Computed values

PBEsol ΔSCF on r2SCAN+rVV10 geometries predicts that a surface O atom (bonded to Si, and to P of the adsorbate; 0.4 Å below the adsorbate-free surface's top heavy atom; one of 2 alike) beside the adsorbed product of the step O-H* + O-PCl2* → (O)2PCl* + HCl (earlier: PCl3 binds at O-H and loses Cl as HCl) on amorphous SiO2 with 4.1 OH groups/nm² (surface coverage 0.69 nm⁻²) (remark: its lab check passed, but had no case like this; one small patch, and a learned potential made the glass; the surface is metastable, as it has a lower form; the product may have lower forms) has an O 1s core ionization energy (relative to the vacuum level of the surface with no adsorbate, calibrated using one experimental peak) of 538.61 eV and an O 1s binding energy shift relative to the substrate peak of 0.45 eV. PBEsol ΔSCF on r2SCAN+rVV10 geometries predicts that a surface O atom (bonded to 3 Hf, and to Hf of the adsorbate; 1.3 Å below the adsorbate-free surface's top heavy atom) beside the adsorbed product of the step Hf(NMe2)3* → Hf(NMe2)2* + NMe2* (earlier: Hf(NMe2)4 dissociates at its bond to NMe2) on bare (-111) surface of monoclinic HfO2 (surface coverage 0.76 nm⁻²) (remark: its lab check passed, but had no case like this; the product may have lower forms) has an O 1s core ionization energy (relative to the vacuum level of the surface with no adsorbate, calibrated using one experimental peak) of 535.30 eV and an O 1s binding energy shift relative to the substrate peak of -0.35 eV.